DFT results

compound; space group; theory; computed bandgap energy [eV]
Ca2LaYTe4; P2/m; HSE06; 0.00